Computed values

HSE predicts that a regular Si-O bond near the interface of HfO2/SiO2 on Si0.75Ge0.25(001) strained to Si (1.7 Å into the amorphous SiO2 from interface 1, the upper (001) face of Si0.75Ge0.25 against SiO2, total charge 0, reaction: among the atoms of Si-O + H2, a step that breaks Hf-H and H-H and forms O-H and Si-H) (remark: one path at one site in one model; not checked against measurements) has a reaction energy (final less initial state) of 1.94 eV.

RPBE gives the Σ3 (111)[1-10] symmetric tilt grain boundary in fcc Ag (pulled along its normal at 0 K with the lateral lattice held, 12-site bicrystal 2.9 Å across at its narrowest with boundaries 14 Å apart, 450 eV cutoff, strain counted from the clean bicrystal's length, tension positive) (remark: not fully relaxed) a normal stress (at 24% strain) of 6.0 GPa.

DD-PBE0 on r2SCAN geometries gives an extra Sc atom in amorphous sp²-bonded BN (net charge +3, Fermi energy at midgap, cell average over ground-state sites) (remark: not checked against measurements; the glass is a bond-switching model; the glass settled further in some cells; this method may prefer other sites) a solution energy (against a free Sc atom) of -4.39 eV.

DD-PBE0 on HSE06 geometries predicts that cadmium on a lattice site (Cd_{C}) in diamond (C) (charge -1, spin 1/2, about C3v symmetry, nucleus: C with 4 C at 1.52 to 1.55 Å, 5.38 Å from the atom with the most spin, mean of 3 alike) has an isotropic ¹³C hyperfine coupling a of 9.43 MHz, an axial ¹³C hyperfine coupling b (A∥ = a + 2b) of 1.29 MHz and a net spin on the atom (in its Voronoi cell) of 0.009 electrons.

G0W0@ωB97X-D3(BJ)//ωB97X-D3(BJ) gives gaseous CuF(hfac) (name: fluoro(hexafluoroacetylacetonato)copper) (remark: not checked against measurements) a binding energy of occupied level 31 (counted from the highest, with levels of like energy grouped) of 18.7 eV, a binding energy of occupied level 32 (counted from the highest, with levels of like energy grouped) of 19.3 eV, a binding energy of occupied level 33 (counted from the highest, with levels of like energy grouped) of 19.3 eV, a binding energy of occupied level 34 (counted from the highest, with levels of like energy grouped) of 19.6 eV, a binding energy of occupied level 35 (counted from the highest, with levels of like energy grouped) of 21.0 eV and a binding energy of occupied level 36 (counted from the highest, with levels of like energy grouped) of 21.8 eV.

transition-state theory on HSE06-D3(BJ)//r2SCAN+rVV10 gives the reaction Al-O-H* + TiCl4 → Al-O-TiCl3* + HCl (next cycle's ligand exchange; following O-H* + AlMe3 → O-AlMe2* + CH4 and then O-AlMe2* + H2O → O-AlMe(OH)* + CH4 and then O-AlMe(OH)* + H2O → O-Al(OH)2* + CH4; the grafted Al is bonded to one O and one OH of the surface) on SiO₂(101) (α-cristobalite, 4.9 single silanols/nm²) (A_cell = 1.63 nm²) (remark: r2SCAN+rVV10 missed its lab check on barriers; the starting surface has a lower form) a log10 of the rate of crossing the barrier in s⁻¹ (from the gas at 1 Torr, per free site, 400 °C) of 4.5, a log10 of the rate constant of crossing the barrier in s⁻¹ (from the adsorbed state, 100 °C) of 5.1, a log10 of the rate constant of crossing the barrier in s⁻¹ (from the adsorbed state, 200 °C) of 6.8, a log10 of the rate constant of crossing the barrier in s⁻¹ (from the adsorbed state, 300 °C) of 8.0 and a log10 of the rate constant of crossing the barrier in s⁻¹ (from the adsorbed state, 400 °C) of 8.8.

PBEsol on HSE06 geometries gives a carbon–silicon defect pair (C_{O}–Si_{Hf}) in ferroelectric orthorhombic HfO₂ (charge +1, spin 1/2, on the O site with 4 Hf at a mean 2.18 Å, about C1 symmetry, nucleus: O with 3 Hf at 2.07 to 2.13 Å, 2.67 Å from the atom with the most spin) (remark: the electron may be partly the host's own) an isotropic ¹⁷O hyperfine coupling a of -19.2 MHz, an axial ¹⁷O hyperfine coupling b (A∥ = a + 2b) of -5.56 MHz, a quadrupole coupling eQVzz/h of ¹⁷O of 1.44 MHz and a net spin on the atom (in its Voronoi cell) of 0.039 electrons.

HSE06-D3(BJ)//r2SCAN+rVV10 predicts that the etch step (*N)2SiF2 + HCl(g) + H2O(g) → (*N)SiClF2 + *NH + H2O(g) (HCl breaking the Si-N back bond, with H2O as the proton's relay; once the site has reacted with 1 HF; the site also has a dative bond to *NH2) on β-Si₃N₄(0001) with 6.0 × 10¹⁴ NH₂/cm² and 6.0 × 10¹⁴ NH/cm² (A_cell = 1.50 nm²) has a calculated gap of the thin slab with its surface states (before the step) of 4.39 eV, a highest occupied level of the slab (before the step, relative to vacuum) of -5.19 eV, a lowest unoccupied level of the slab (before the step, relative to vacuum) of -0.80 eV, a calculated gap of the thin slab with its surface states (after the step, with any gaseous product gone) of 4.78 eV, a highest occupied level of the slab (after the step, with any gaseous product gone, relative to vacuum) of -5.81 eV and a lowest unoccupied level of the slab (after the step, with any gaseous product gone, relative to vacuum) of -1.02 eV.

PBE0-D3(BJ)/SMD//B3LYP-D4 gives hydrolysis of the Hf–O bond in the HfO₂ cluster model Hf(OH)₃-OHf(OH)₃ by H2O in aqueous solution (2 extra explicit H2O, pure water, hydrolysis reaction) (remark: this method missed its lab check; the metal has fewer neighbors than in many solids, so may react far more easily than its film; the metal may hold too few waters; ωB97M-V's barriers on metals are below measured ones; forms with a further bridge, which can be much lower, were left out) a Gibbs energy barrier at 25 °C (largest rise from the reactants or any minimum reached first) of 44.7 kJ/mol and a log10 of the Eyring rate per bond in s⁻¹ (25 °C, in pure water) of 5.0.

optB86b-vdW on r2SCAN geometries predicts that nickel diffusing by the vacancy mechanism in NbN [P6̄m2] (occupying the Nb lattice site, associated with a missing Nb atom) (remark: the same calculation in r2SCAN missed its lab check) has an activation energy of diffusion at a fixed vacancy concentration of 2.21 eV.

r²SCAN gives B on C's site with added H near the interface of SiO2 on 4H-SiC(11-20) (2.2 Å into the 4H-SiC from interface 1) (remark: one site in one model; one charge is only metastable; the passivant doesn't stay bonded at the defect; the same calculation in HSE06 missed its lab check) a transition level above valence band of 4H-SiC (-1/-2) of 3.10 eV.

binary-encounter-Bethe (BEB) theory on Hartree-Fock orbitals with an ωB97M-V threshold predicts that gaseous CF3CH2I (name: 1,1,1-trifluoro-2-iodoethane) (remark: this method missed its lab check) has a peak total electron-impact ionization cross section of 11.1 Å².

ωB97X-D3(BJ) predicts that the prereactive complex in the gas-phase abstraction reaction of O atoms with Hf(CH₃O)₄ forming Hf(CH₃O)₃(HCHO) and OH (S = 1) has a C-H distance (bond that the reaction breaks) of 1.10 Å, a C-H Mayer bond order (bond that the reaction breaks) of 0.97, a O-H distance (bond that the reaction forms) of 3.03 Å and a O-H Mayer bond order (bond that the reaction forms) of 0.00.

collision theory for hard spheres 5 Å across gives the gas-phase ligand exchange InCl3 + Ga(CH3)3 → In(CH3)Cl2 + Ga(CH3)2Cl (remark: not checked against measurements; no saddle was found, and the real rate may be far lower) a log10 of an upper bound on the rate constant in cm³ molecule⁻¹ s⁻¹ (100 °C, high-pressure limit) of -9.6, a log10 of an upper bound on the rate constant in cm³ molecule⁻¹ s⁻¹ (200 °C, high-pressure limit) of -9.5, a log10 of an upper bound on the rate constant in cm³ molecule⁻¹ s⁻¹ (300 °C, high-pressure limit) of -9.5 and a log10 of an upper bound on the rate constant in cm³ molecule⁻¹ s⁻¹ (400 °C, high-pressure limit) of -9.5.

r²SCAN gives GaN [F4̄3m] (stretched along [111], otherwise unconstrained) (remark: this method missed its lab check) an ideal tensile strength (first peak of the true stress) of 34.6 GPa and a ratio of the ideal strength to the Young's modulus of 0.092.

LAK on r2SCAN geometries predicts that an O atom (bonded to 2 Ga and 2 Zn at 1.86 to 2.18 Å) in amorphous 1:3:2 indium-gallium-zinc oxide (pristine, quenched model 6) (remark: such values missed their lab check; a learned potential made the glass) has a quadrupole coupling C_Q of ¹⁷O of -2.70 MHz.